## gaseous AsO(OH)2, name: dihydroxooxoarsenic
binary-encounter-Bethe (BEB) theory on Hartree-Fock orbitals with an ωB97M-V threshold results
remark: not checked against measurements; its ionization threshold is unsure
total electron-impact ionization cross section Q_ion(100 eV): 7.39 Å²
total electron-impact ionization cross section Q_ion(200 eV): 6.32 Å²
total electron-impact ionization cross section Q_ion(500 eV): 3.93 Å²
total electron-impact ionization cross section Q_ion(1000 eV): 2.44 Å²

## gaseous AlFI2, name: fluorodiiodoaluminium
binary-encounter-Bethe (BEB) theory on Hartree-Fock orbitals with an ωB97M-V threshold results
remark: not checked against measurements
total electron-impact ionization cross section Q_ion(100 eV): 12.0 Å²
total electron-impact ionization cross section Q_ion(200 eV): 9.02 Å²
total electron-impact ionization cross section Q_ion(500 eV): 5.10 Å²
total electron-impact ionization cross section Q_ion(1000 eV): 3.05 Å²

## gaseous AsO2, name: arsenic dioxide
binary-encounter-Bethe (BEB) theory on Hartree-Fock orbitals with an ωB97M-V threshold results
remark: not checked against measurements; its ionization threshold is unsure
total electron-impact ionization cross section Q_ion(100 eV): 5.41 Å²
total electron-impact ionization cross section Q_ion(200 eV): 4.57 Å²
total electron-impact ionization cross section Q_ion(500 eV): 2.81 Å²
total electron-impact ionization cross section Q_ion(1000 eV): 1.74 Å²

## gaseous Sc(OH)3, name: trihydroxoscandium
binary-encounter-Bethe (BEB) theory on Hartree-Fock orbitals with an ωB97M-V threshold results
remark: not checked against measurements; Hartree-Fock's electronic state may differ from DFT's
total electron-impact ionization cross section Q_ion(100 eV): 8.76 Å²
total electron-impact ionization cross section Q_ion(200 eV): 7.53 Å²
total electron-impact ionization cross section Q_ion(500 eV): 4.71 Å²
total electron-impact ionization cross section Q_ion(1000 eV): 2.93 Å²

## gaseous ScCl2(SH), name: dichloro(sulfanyl)scandium
binary-encounter-Bethe (BEB) theory on Hartree-Fock orbitals with an ωB97M-V threshold results
remark: not checked against measurements; Hartree-Fock's electronic state may differ from DFT's
total electron-impact ionization cross section Q_ion(100 eV): 12.5 Å²
total electron-impact ionization cross section Q_ion(200 eV): 9.64 Å²
total electron-impact ionization cross section Q_ion(500 eV): 5.53 Å²
total electron-impact ionization cross section Q_ion(1000 eV): 3.32 Å²

## gaseous InF(OH)2, name: fluorodihydroxoindium
binary-encounter-Bethe (BEB) theory on Hartree-Fock orbitals with an ωB97M-V threshold results
remark: not checked against measurements
total electron-impact ionization cross section Q_ion(100 eV): 7.94 Å²
total electron-impact ionization cross section Q_ion(200 eV): 7.18 Å²
total electron-impact ionization cross section Q_ion(500 eV): 4.72 Å²
total electron-impact ionization cross section Q_ion(1000 eV): 3.01 Å²

## gaseous IrO2, name: iridium dioxide
binary-encounter-Bethe (BEB) theory on Hartree-Fock orbitals with an ωB97M-V threshold results
remark: not checked against measurements; its ionization threshold is unsure; Hartree-Fock's electronic state may differ from DFT's
total electron-impact ionization cross section Q_ion(100 eV): 6.99 Å²
total electron-impact ionization cross section Q_ion(200 eV): 6.04 Å²
total electron-impact ionization cross section Q_ion(500 eV): 3.82 Å²
total electron-impact ionization cross section Q_ion(1000 eV): 2.38 Å²

## gaseous NMe, name: methylnitrogen
binary-encounter-Bethe (BEB) theory on Hartree-Fock orbitals with an ωB97M-V threshold results
remark: not checked against measurements
total electron-impact ionization cross section Q_ion(100 eV): 4.49 Å²
total electron-impact ionization cross section Q_ion(200 eV): 3.65 Å²
total electron-impact ionization cross section Q_ion(500 eV): 2.18 Å²
total electron-impact ionization cross section Q_ion(1000 eV): 1.33 Å²

## gaseous n-C4F9, name: nonafluorobutyl radical
binary-encounter-Bethe (BEB) theory on Hartree-Fock orbitals with an ωB97M-V threshold results
remark: not checked against measurements
total electron-impact ionization cross section Q_ion(100 eV): 13.0 Å²
total electron-impact ionization cross section Q_ion(200 eV): 12.5 Å²
total electron-impact ionization cross section Q_ion(500 eV): 8.55 Å²
total electron-impact ionization cross section Q_ion(1000 eV): 5.52 Å²

## gaseous IrO2Cl, name: chlorodioxoiridium
binary-encounter-Bethe (BEB) theory on Hartree-Fock orbitals with an ωB97M-V threshold results
remark: not checked against measurements; its ionization threshold is unsure; Hartree-Fock's electronic state may differ from DFT's
total electron-impact ionization cross section Q_ion(100 eV): 9.37 Å²
total electron-impact ionization cross section Q_ion(200 eV): 7.94 Å²
total electron-impact ionization cross section Q_ion(500 eV): 4.92 Å²
total electron-impact ionization cross section Q_ion(1000 eV): 3.05 Å²

## gaseous SiCl2(OH)2, name: dichlorodihydroxysilane
binary-encounter-Bethe (BEB) theory on Hartree-Fock orbitals with an ωB97M-V threshold results
remark: not checked against measurements
total electron-impact ionization cross section Q_ion(100 eV): 11.2 Å²
total electron-impact ionization cross section Q_ion(200 eV): 9.11 Å²
total electron-impact ionization cross section Q_ion(500 eV): 5.44 Å²
total electron-impact ionization cross section Q_ion(1000 eV): 3.32 Å²

## gaseous HfO(OH)2, name: dihydroxooxohafnium
binary-encounter-Bethe (BEB) theory on Hartree-Fock orbitals with an ωB97M-V threshold results
remark: not checked against measurements; Hartree-Fock's electronic state may differ from DFT's
total electron-impact ionization cross section Q_ion(100 eV): 9.37 Å²
total electron-impact ionization cross section Q_ion(200 eV): 7.95 Å²
total electron-impact ionization cross section Q_ion(500 eV): 4.92 Å²
total electron-impact ionization cross section Q_ion(1000 eV): 3.05 Å²

## gaseous ZrCl4(NH3), name: amminetetrachlorozirconium
binary-encounter-Bethe (BEB) theory on Hartree-Fock orbitals with an ωB97M-V threshold results
remark: not checked against measurements; Hartree-Fock's electronic state may differ from DFT's
total electron-impact ionization cross section Q_ion(100 eV): 18.1 Å²
total electron-impact ionization cross section Q_ion(200 eV): 14.2 Å²
total electron-impact ionization cross section Q_ion(500 eV): 8.23 Å²
total electron-impact ionization cross section Q_ion(1000 eV): 4.97 Å²

## gaseous nBuOH, name: 1-butanol
binary-encounter-Bethe (BEB) theory on Hartree-Fock orbitals with an ωB97M-V threshold results
remark: not checked against measurements
total electron-impact ionization cross section Q_ion(100 eV): 12.2 Å²
total electron-impact ionization cross section Q_ion(200 eV): 9.88 Å²
total electron-impact ionization cross section Q_ion(500 eV): 5.87 Å²
total electron-impact ionization cross section Q_ion(1000 eV): 3.58 Å²

## gaseous RuFCl3, name: trichlorofluororuthenium
binary-encounter-Bethe (BEB) theory on Hartree-Fock orbitals with an ωB97M-V threshold results
remark: not checked against measurements; Hartree-Fock's electronic state may differ from DFT's; a ground state's spin is unsure
total electron-impact ionization cross section Q_ion(100 eV): 13.6 Å²
total electron-impact ionization cross section Q_ion(200 eV): 11.1 Å²
total electron-impact ionization cross section Q_ion(500 eV): 6.70 Å²
total electron-impact ionization cross section Q_ion(1000 eV): 4.11 Å²

## gaseous BCl3(PH3), name: trichloro(phosphine)boron
binary-encounter-Bethe (BEB) theory on Hartree-Fock orbitals with an ωB97M-V threshold results
remark: not checked against measurements
total electron-impact ionization cross section Q_ion(100 eV): 14.8 Å²
total electron-impact ionization cross section Q_ion(200 eV): 11.4 Å²
total electron-impact ionization cross section Q_ion(500 eV): 6.47 Å²
total electron-impact ionization cross section Q_ion(1000 eV): 3.87 Å²

## gaseous PF2Br, name: bromodifluorophosphine
binary-encounter-Bethe (BEB) theory on Hartree-Fock orbitals with an ωB97M-V threshold results
remark: not checked against measurements
total electron-impact ionization cross section Q_ion(100 eV): 7.93 Å²
total electron-impact ionization cross section Q_ion(200 eV): 6.54 Å²
total electron-impact ionization cross section Q_ion(500 eV): 3.99 Å²
total electron-impact ionization cross section Q_ion(1000 eV): 2.46 Å²

## gaseous YCl3(C2H4), name: trichloro(ethylene)yttrium
binary-encounter-Bethe (BEB) theory on Hartree-Fock orbitals with an ωB97M-V threshold results
remark: not checked against measurements; Hartree-Fock's electronic state may differ from DFT's
total electron-impact ionization cross section Q_ion(100 eV): 17.1 Å²
total electron-impact ionization cross section Q_ion(200 eV): 13.4 Å²
total electron-impact ionization cross section Q_ion(500 eV): 7.74 Å²
total electron-impact ionization cross section Q_ion(1000 eV): 4.66 Å²

## gaseous SnCl4(PH3), name: tetrachloro(phosphine)tin
binary-encounter-Bethe (BEB) theory on Hartree-Fock orbitals with an ωB97M-V threshold results
remark: not checked against measurements
total electron-impact ionization cross section Q_ion(100 eV): 18.7 Å²
total electron-impact ionization cross section Q_ion(200 eV): 14.3 Å²
total electron-impact ionization cross section Q_ion(500 eV): 8.11 Å²
total electron-impact ionization cross section Q_ion(1000 eV): 4.84 Å²

## gaseous SiH3(iPr), name: isopropylsilane
binary-encounter-Bethe (BEB) theory on Hartree-Fock orbitals with an ωB97M-V threshold results
remark: not checked against measurements
total electron-impact ionization cross section Q_ion(100 eV): 11.9 Å²
total electron-impact ionization cross section Q_ion(200 eV): 9.18 Å²
total electron-impact ionization cross section Q_ion(500 eV): 5.27 Å²
total electron-impact ionization cross section Q_ion(1000 eV): 3.16 Å²

## gaseous RuF2, name: ruthenium difluoride
binary-encounter-Bethe (BEB) theory on Hartree-Fock orbitals with an ωB97M-V threshold results
remark: not checked against measurements; Hartree-Fock's electronic state may differ from DFT's
total electron-impact ionization cross section Q_ion(100 eV): 6.27 Å²
total electron-impact ionization cross section Q_ion(200 eV): 5.69 Å²
total electron-impact ionization cross section Q_ion(500 eV): 3.74 Å²
total electron-impact ionization cross section Q_ion(1000 eV): 2.38 Å²

## gaseous ZnCl2, name: zinc dichloride
binary-encounter-Bethe (BEB) theory on Hartree-Fock orbitals with an ωB97M-V threshold results
remark: not checked against measurements
total electron-impact ionization cross section Q_ion(100 eV): 8.58 Å²
total electron-impact ionization cross section Q_ion(200 eV): 6.95 Å²
total electron-impact ionization cross section Q_ion(500 eV): 4.28 Å²
total electron-impact ionization cross section Q_ion(1000 eV): 2.69 Å²

## gaseous ZnF(NH2), name: amidofluorozinc
binary-encounter-Bethe (BEB) theory on Hartree-Fock orbitals with an ωB97M-V threshold results
remark: not checked against measurements
total electron-impact ionization cross section Q_ion(100 eV): 6.14 Å²
total electron-impact ionization cross section Q_ion(200 eV): 5.53 Å²
total electron-impact ionization cross section Q_ion(500 eV): 3.72 Å²
total electron-impact ionization cross section Q_ion(1000 eV): 2.42 Å²

## gaseous CHFBr2, name: dibromofluoromethane
binary-encounter-Bethe (BEB) theory on Hartree-Fock orbitals with an ωB97M-V threshold results
remark: not checked against measurements
total electron-impact ionization cross section Q_ion(100 eV): 9.93 Å²
total electron-impact ionization cross section Q_ion(200 eV): 7.86 Å²
total electron-impact ionization cross section Q_ion(500 eV): 4.62 Å²
total electron-impact ionization cross section Q_ion(1000 eV): 2.80 Å²